Relaxed structures from a DFT study of the solute Si on the (111) surface of Rh (Fm-3m); unreconstructed, with the B step (close-packed, with a triangular microfacet), on the vicinal (332) surface with terraces 12.3 Å wide, one Si per 8.0 Å of step

They can include metastable forms, forms that only their symmetry keeps from distorting, and reference structures, such as a clean host or a free molecule. Many lattices were held, and may come from another functional.

A slab (80 Rh and 1 Si atoms), relaxed in PBEsol with the first 39 atoms held:
81
Lattice="8.0059 0 0 0 12.5169 0 0 0 24.5" pbc="T T F"
Rh 1.334 7.965 5.52
Rh 4.003 7.965 5.52
Rh 6.672 7.965 5.52
Rh 0 10.241 5.922
Rh 2.669 10.241 5.922
Rh 5.337 10.241 5.922
Rh 1.334 0 6.325
Rh 4.003 0 6.325
Rh 6.672 0 6.325
Rh 0 2.276 6.727
Rh 2.669 2.276 6.727
Rh 5.337 2.276 6.727
Rh 1.334 4.552 7.129
Rh 4.003 4.552 7.129
Rh 6.672 4.552 7.129
Rh 0 6.827 7.532
Rh 2.669 6.827 7.532
Rh 5.337 6.827 7.532
Rh 1.334 9.103 7.934
Rh 4.003 9.103 7.934
Rh 6.672 9.103 7.934
Rh 0 11.379 8.336
Rh 2.669 11.379 8.336
Rh 5.337 11.379 8.336
Rh 1.334 1.138 8.738
Rh 4.003 1.138 8.738
Rh 6.672 1.138 8.738
Rh 0 3.414 9.141
Rh 2.669 3.414 9.141
Rh 5.337 3.414 9.141
Rh 1.334 5.69 9.543
Rh 4.003 5.69 9.543
Rh 6.672 5.69 9.543
Rh 0 7.965 9.945
Rh 2.669 7.965 9.945
Rh 5.337 7.965 9.945
Rh 1.334 10.241 10.348
Rh 4.003 10.241 10.348
Rh 6.672 10.241 10.348
Rh 2.679 0.004 10.72
Rh 5.327 0.004 10.72
Rh 0 12.513 10.736
Rh 1.335 2.269 11.147
Rh 6.671 2.269 11.147
Rh 4.003 2.274 11.151
Rh 0 4.536 11.562
Rh 2.666 4.53 11.55
Rh 5.34 4.53 11.55
Rh 1.334 6.797 11.963
Rh 4.003 6.791 11.961
Rh 6.671 6.797 11.963
Rh 0 9.09 12.337
Rh 2.674 9.085 12.352
Rh 5.331 9.085 12.352
Rh 4.003 11.365 12.748
Rh 1.326 11.354 12.751
Rh 6.68 11.354 12.751
Rh 0 1.11 13.128
Rh 2.674 1.102 13.129
Rh 5.332 1.102 13.129
Rh 1.336 3.398 13.538
Rh 4.003 3.418 13.538
Rh 6.669 3.398 13.538
Rh 0 5.736 14.016
Rh 2.666 5.721 14.011
Rh 5.34 5.721 14.011
Rh 1.32 8 14.344
Rh 4.003 7.975 14.338
Rh 6.686 8 14.344
Si 0 10.256 14.613
Rh 2.653 10.229 14.726
Rh 5.353 10.229 14.726
Rh 1.319 12.498 15.122
Rh 4.003 12.505 15.11
Rh 6.687 12.498 15.122
Rh 0 2.237 15.504
Rh 2.659 2.237 15.502
Rh 5.347 2.237 15.502
Rh 4.003 4.431 15.864
Rh 1.335 4.458 15.853
Rh 6.671 4.458 15.853

A slab (80 Rh and 1 Si atoms), relaxed in PBEsol with the first 39 atoms held:
81
Lattice="8.0059 0 0 0 12.5169 0 0 0 24.5" pbc="T T F"
Rh 1.334 7.965 5.52
Rh 4.003 7.965 5.52
Rh 6.672 7.965 5.52
Rh 0 10.241 5.922
Rh 2.669 10.241 5.922
Rh 5.337 10.241 5.922
Rh 1.334 0 6.325
Rh 4.003 0 6.325
Rh 6.672 0 6.325
Rh 0 2.276 6.727
Rh 2.669 2.276 6.727
Rh 5.337 2.276 6.727
Rh 1.334 4.552 7.129
Rh 4.003 4.552 7.129
Rh 6.672 4.552 7.129
Rh 0 6.827 7.532
Rh 2.669 6.827 7.532
Rh 5.337 6.827 7.532
Rh 1.334 9.103 7.934
Rh 4.003 9.103 7.934
Rh 6.672 9.103 7.934
Rh 0 11.379 8.336
Rh 2.669 11.379 8.336
Rh 5.337 11.379 8.336
Rh 1.334 1.138 8.738
Rh 4.003 1.138 8.738
Rh 6.672 1.138 8.738
Rh 0 3.414 9.141
Rh 2.669 3.414 9.141
Rh 5.337 3.414 9.141
Rh 1.334 5.69 9.543
Rh 4.003 5.69 9.543
Rh 6.672 5.69 9.543
Rh 0 7.965 9.945
Rh 2.669 7.965 9.945
Rh 5.337 7.965 9.945
Rh 1.334 10.241 10.348
Rh 4.003 10.241 10.348
Rh 6.672 10.241 10.348
Rh 0 12.512 10.734
Rh 2.669 12.507 10.735
Rh 5.337 12.507 10.735
Rh 1.333 2.269 11.141
Rh 4.003 2.265 11.144
Rh 6.673 2.269 11.141
Rh 2.672 4.528 11.546
Rh 5.334 4.528 11.546
Rh 0 4.534 11.58
Rh 4.003 6.801 11.94
Rh 1.324 6.776 11.979
Rh 6.682 6.776 11.979
Rh 0 9.076 12.349
Rh 2.67 9.076 12.352
Rh 5.336 9.076 12.352
Rh 4.003 11.365 12.746
Rh 1.335 11.356 12.751
Rh 6.671 11.356 12.751
Rh 0 1.105 13.124
Rh 2.669 1.108 13.124
Rh 5.337 1.108 13.124
Rh 1.33 3.404 13.526
Rh 4.003 3.389 13.538
Rh 6.676 3.404 13.526
Rh 2.69 5.712 13.981
Rh 5.316 5.712 13.981
Si 0 5.77 14.027
Rh 1.311 7.947 14.345
Rh 6.695 7.947 14.345
Rh 4.003 7.964 14.322
Rh 0 10.225 14.717
Rh 2.668 10.238 14.721
Rh 5.337 10.238 14.721
Rh 1.336 0.011 15.113
Rh 6.67 0.011 15.113
Rh 4.003 12.498 15.108
Rh 0 2.256 15.491
Rh 2.667 2.259 15.495
Rh 5.339 2.259 15.495
Rh 1.28 4.539 15.787
Rh 4.003 4.479 15.842
Rh 6.726 4.539 15.787

A slab (80 Rh and 1 Si atoms), relaxed in PBEsol with the first 39 atoms held:
81
Lattice="8.0059 0 0 0 12.5169 0 0 0 24.5" pbc="T T F"
Rh 1.334 7.965 5.52
Rh 4.003 7.965 5.52
Rh 6.672 7.965 5.52
Rh 0 10.241 5.922
Rh 2.669 10.241 5.922
Rh 5.337 10.241 5.922
Rh 1.334 0 6.325
Rh 4.003 0 6.325
Rh 6.672 0 6.325
Rh 0 2.276 6.727
Rh 2.669 2.276 6.727
Rh 5.337 2.276 6.727
Rh 1.334 4.552 7.129
Rh 4.003 4.552 7.129
Rh 6.672 4.552 7.129
Rh 0 6.827 7.532
Rh 2.669 6.827 7.532
Rh 5.337 6.827 7.532
Rh 1.334 9.103 7.934
Rh 4.003 9.103 7.934
Rh 6.672 9.103 7.934
Rh 0 11.379 8.336
Rh 2.669 11.379 8.336
Rh 5.337 11.379 8.336
Rh 1.334 1.138 8.738
Rh 4.003 1.138 8.738
Rh 6.672 1.138 8.738
Rh 0 3.414 9.141
Rh 2.669 3.414 9.141
Rh 5.337 3.414 9.141
Rh 1.334 5.69 9.543
Rh 4.003 5.69 9.543
Rh 6.672 5.69 9.543
Rh 0 7.965 9.945
Rh 2.669 7.965 9.945
Rh 5.337 7.965 9.945
Rh 1.334 10.241 10.348
Rh 4.003 10.241 10.348
Rh 6.672 10.241 10.348
Rh 2.672 12.506 10.734
Rh 5.337 12.513 10.734
Rh 8.003 12.506 10.734
Rh 1.334 2.244 11.099
Rh 4.001 2.271 11.152
Rh 6.673 2.271 11.152
Rh 2.671 4.526 11.549
Rh 8.003 4.526 11.549
Rh 5.337 4.536 11.557
Rh 1.334 6.791 11.965
Rh 4.007 6.795 11.955
Rh 6.668 6.795 11.955
Rh 2.671 9.085 12.347
Rh 5.337 9.081 12.35
Rh 8.003 9.085 12.347
Rh 4.001 11.365 12.74
Rh 6.673 11.365 12.74
Rh 1.334 11.373 12.754
Rh 0.001 1.119 13.126
Rh 2.667 1.119 13.126
Rh 5.337 1.114 13.131
Rh 1.334 3.397 13.504
Rh 4.005 3.411 13.553
Rh 6.669 3.411 13.553
Rh 0.016 5.712 14.018
Rh 2.653 5.712 14.018
Rh 5.337 5.719 14.028
Rh 1.334 7.99 14.32
Rh 4.008 7.976 14.336
Rh 6.667 7.976 14.336
Rh 2.67 10.235 14.714
Rh 8.004 10.235 14.714
Rh 5.337 10.26 14.715
Rh 1.334 0.018 15.116
Rh 4.011 12.508 15.11
Rh 6.664 12.508 15.11
Rh 0.001 2.242 15.505
Rh 2.667 2.242 15.505
Rh 5.337 2.269 15.517
Si 1.334 4.372 15.696
Rh 3.947 4.468 15.892
Rh 6.727 4.468 15.892

A slab (81 Rh and 1 Si atoms), relaxed in PBEsol with the first 39 atoms held:
82
Lattice="8.0059 0 0 0 12.5169 0 0 0 24.5" pbc="T T F"
Rh 1.334 7.965 5.52
Rh 4.003 7.965 5.52
Rh 6.672 7.965 5.52
Rh 0 10.241 5.922
Rh 2.669 10.241 5.922
Rh 5.337 10.241 5.922
Rh 1.334 0 6.325
Rh 4.003 0 6.325
Rh 6.672 0 6.325
Rh 0 2.276 6.727
Rh 2.669 2.276 6.727
Rh 5.337 2.276 6.727
Rh 1.334 4.552 7.129
Rh 4.003 4.552 7.129
Rh 6.672 4.552 7.129
Rh 0 6.827 7.532
Rh 2.669 6.827 7.532
Rh 5.337 6.827 7.532
Rh 1.334 9.103 7.934
Rh 4.003 9.103 7.934
Rh 6.672 9.103 7.934
Rh 0 11.379 8.336
Rh 2.669 11.379 8.336
Rh 5.337 11.379 8.336
Rh 1.334 1.138 8.738
Rh 4.003 1.138 8.738
Rh 6.672 1.138 8.738
Rh 0 3.414 9.141
Rh 2.669 3.414 9.141
Rh 5.337 3.414 9.141
Rh 1.334 5.69 9.543
Rh 4.003 5.69 9.543
Rh 6.672 5.69 9.543
Rh 0 7.965 9.945
Rh 2.669 7.965 9.945
Rh 5.337 7.965 9.945
Rh 1.334 10.241 10.348
Rh 4.003 10.241 10.348
Rh 6.672 10.241 10.348
Rh 2.669 12.505 10.738
Rh 5.339 12.506 10.739
Rh 8.004 12.506 10.739
Rh 1.331 2.259 11.14
Rh 4.006 2.259 11.14
Rh 6.672 2.267 11.146
Rh 2.669 4.502 11.503
Rh 5.338 4.529 11.556
Rh 8.005 4.529 11.556
Rh 6.672 6.798 11.947
Rh 1.331 6.798 11.952
Rh 4.006 6.798 11.952
Rh 0.005 9.082 12.347
Rh 5.333 9.082 12.347
Rh 2.669 9.074 12.37
Rh 6.672 11.349 12.758
Rh 1.337 11.363 12.758
Rh 4.001 11.363 12.758
Rh 0 1.113 13.13
Rh 2.669 1.122 13.134
Rh 5.337 1.113 13.13
Rh 1.33 3.402 13.536
Rh 4.007 3.402 13.536
Rh 6.672 3.394 13.539
Rh 2.669 5.657 13.885
Rh 5.364 5.724 13.998
Rh 7.979 5.724 13.998
Rh 6.672 7.98 14.325
Rh 1.333 7.967 14.439
Rh 4.004 7.967 14.439
Rh 0.003 10.24 14.722
Rh 5.334 10.24 14.722
Rh 2.669 10.255 14.733
Rh 1.336 0.021 15.12
Rh 4.001 0.021 15.12
Rh 6.672 0 15.117
Rh 2.669 2.289 15.512
Rh 5.343 2.252 15.507
Rh 8 2.252 15.507
Rh 1.329 4.538 15.891
Rh 4.009 4.538 15.891
Rh 6.672 4.467 15.857
Si 2.669 6.615 15.989

A slab (81 Rh and 1 Si atoms), relaxed in PBEsol with the first 39 atoms held:
82
Lattice="8.0059 0 0 0 12.5169 0 0 0 24.5" pbc="T T F"
Rh 1.334 7.965 5.52
Rh 4.003 7.965 5.52
Rh 6.672 7.965 5.52
Rh 0 10.241 5.922
Rh 2.669 10.241 5.922
Rh 5.337 10.241 5.922
Rh 1.334 0 6.325
Rh 4.003 0 6.325
Rh 6.672 0 6.325
Rh 0 2.276 6.727
Rh 2.669 2.276 6.727
Rh 5.337 2.276 6.727
Rh 1.334 4.552 7.129
Rh 4.003 4.552 7.129
Rh 6.672 4.552 7.129
Rh 0 6.827 7.532
Rh 2.669 6.827 7.532
Rh 5.337 6.827 7.532
Rh 1.334 9.103 7.934
Rh 4.003 9.103 7.934
Rh 6.672 9.103 7.934
Rh 0 11.379 8.336
Rh 2.669 11.379 8.336
Rh 5.337 11.379 8.336
Rh 1.334 1.138 8.738
Rh 4.003 1.138 8.738
Rh 6.672 1.138 8.738
Rh 0 3.414 9.141
Rh 2.669 3.414 9.141
Rh 5.337 3.414 9.141
Rh 1.334 5.69 9.543
Rh 4.003 5.69 9.543
Rh 6.672 5.69 9.543
Rh 0 7.965 9.945
Rh 2.669 7.965 9.945
Rh 5.337 7.965 9.945
Rh 1.334 10.241 10.348
Rh 4.003 10.241 10.348
Rh 6.672 10.241 10.348
Rh 5.337 0 10.725
Rh 2.672 12.511 10.736
Rh 8.002 12.511 10.736
Rh 1.334 2.268 11.147
Rh 4.008 2.272 11.145
Rh 6.667 2.272 11.145
Rh 0 4.525 11.551
Rh 2.669 4.525 11.551
Rh 5.337 4.526 11.551
Rh 1.334 6.791 11.962
Rh 4.004 6.788 11.957
Rh 6.67 6.788 11.957
Rh 0.01 9.083 12.348
Rh 2.658 9.083 12.348
Rh 5.337 9.086 12.346
Rh 1.334 11.362 12.75
Rh 3.998 11.367 12.75
Rh 6.676 11.367 12.75
Rh 2.67 1.101 13.128
Rh 5.337 1.108 13.132
Rh 8.005 1.101 13.128
Rh 1.334 3.395 13.536
Rh 4.002 3.399 13.537
Rh 6.672 3.399 13.537
Rh 2.671 5.708 14.005
Rh 5.337 5.71 14.002
Rh 8.003 5.708 14.005
Rh 1.334 7.948 14.329
Rh 4.007 7.949 14.327
Rh 6.668 7.949 14.327
Rh 5.337 10.228 14.72
Rh 2.743 10.186 14.756
Rh 7.932 10.186 14.756
Rh 4.017 0.013 15.117
Rh 6.657 0.013 15.117
Rh 1.334 0.073 15.177
Rh 2.679 2.265 15.51
Rh 5.337 2.26 15.505
Rh 7.995 2.265 15.51
Rh 1.334 4.471 15.858
Rh 4.004 4.471 15.862
Rh 6.671 4.471 15.862
Si 1.334 10.702 16.499

A slab (81 Rh and 1 Si atoms), relaxed in PBEsol with the first 39 atoms held:
82
Lattice="8.0059 0 0 0 12.5169 0 0 0 24.5" pbc="T T F"
Rh 1.334 7.965 5.52
Rh 4.003 7.965 5.52
Rh 6.672 7.965 5.52
Rh 0 10.241 5.922
Rh 2.669 10.241 5.922
Rh 5.337 10.241 5.922
Rh 1.334 0 6.325
Rh 4.003 0 6.325
Rh 6.672 0 6.325
Rh 0 2.276 6.727
Rh 2.669 2.276 6.727
Rh 5.337 2.276 6.727
Rh 1.334 4.552 7.129
Rh 4.003 4.552 7.129
Rh 6.672 4.552 7.129
Rh 0 6.827 7.532
Rh 2.669 6.827 7.532
Rh 5.337 6.827 7.532
Rh 1.334 9.103 7.934
Rh 4.003 9.103 7.934
Rh 6.672 9.103 7.934
Rh 0 11.379 8.336
Rh 2.669 11.379 8.336
Rh 5.337 11.379 8.336
Rh 1.334 1.138 8.738
Rh 4.003 1.138 8.738
Rh 6.672 1.138 8.738
Rh 0 3.414 9.141
Rh 2.669 3.414 9.141
Rh 5.337 3.414 9.141
Rh 1.334 5.69 9.543
Rh 4.003 5.69 9.543
Rh 6.672 5.69 9.543
Rh 0 7.965 9.945
Rh 2.669 7.965 9.945
Rh 5.337 7.965 9.945
Rh 1.334 10.241 10.348
Rh 4.003 10.241 10.348
Rh 6.672 10.241 10.348
Rh 0 12.508 10.747
Rh 2.673 12.512 10.734
Rh 5.333 12.512 10.734
Rh 1.336 2.272 11.145
Rh 4.003 2.281 11.128
Rh 6.67 2.272 11.145
Rh 0 4.529 11.552
Rh 2.667 4.528 11.553
Rh 5.339 4.528 11.553
Rh 1.336 6.789 11.958
Rh 4.003 6.787 11.953
Rh 6.67 6.789 11.958
Rh 0 9.079 12.323
Rh 2.665 9.088 12.348
Rh 5.341 9.088 12.348
Rh 1.331 11.368 12.761
Rh 4.003 11.365 12.758
Rh 6.675 11.368 12.761
Rh 0 1.102 13.134
Rh 2.676 1.122 13.107
Rh 5.33 1.122 13.107
Rh 1.332 3.392 13.54
Rh 4.003 3.401 13.537
Rh 6.674 3.392 13.54
Rh 0 5.715 14.01
Rh 2.669 5.715 14.005
Rh 5.337 5.715 14.005
Rh 1.333 7.968 14.322
Rh 4.003 7.959 14.32
Rh 6.673 7.968 14.322
Rh 2.687 10.215 14.72
Rh 5.319 10.215 14.72
Rh 0 10.192 14.779
Rh 4.003 0.006 15.105
Rh 1.363 0.002 15.191
Rh 6.643 0.002 15.191
Rh 0 2.27 15.519
Rh 2.67 2.251 15.498
Rh 5.336 2.251 15.498
Rh 1.34 4.467 15.858
Rh 4.003 4.466 15.858
Rh 6.666 4.467 15.858
Si 0 11.463 16.726
